{"formula": "hexagonal sodium phosphide (0001)", "case": "film thickness 13.2 Å", "xc": "DFT-PBE", "calculated min. direct gap [eV]": 0.463}